First-principles data

At the MS2 level, tetragonal ZrRuAg2 [I4/mmm, #139] shows a volume of 16.6 Å³/atom. At the PET-OMat-S+D3(BJ) (machine-learned potential) level, monoclinic W2MoS6 [Cm, #8] ((001) in-plane biaxial strain of +2.4%) shows a volume of 18.3 Å³/atom.